Calculated properties

manganese tin oxide MnSnO₄ (I4₁md) by r2SCAN => magnetization M 0.00 μB/atom
vanadium nickel beryllium silicide VNi₂Be₃Si (P4/nmm) by r2SCAN+rVV10 => magnetization M 0.00 μB/atom
iron fluoride Fe₄F₁₃ (R3̄m) by r2SCAN+U => magnetization M 0.00 μB/atom
Zr₃CdAl₃ intermetallic (P6̄m2) by r2SCAN => magnetization M 0.19 μB/atom
Cs₂PbSn intermetallic (C2/c) by r2SCAN => magnetization M 0.00 μB/atom
YNiO3 (Pnma) by PBE => magnetization M 0.00 μB/atom
Tl2O (R-3m) by PBEsol => magnetization M 0.00 μB/atom
lithium neodymium zinc antimonide Li₅Nd₂Zn₃Sb₆ (R3m) by r2SCAN (remark: 4f moments left out) => magnetization M 0.00 μB/atom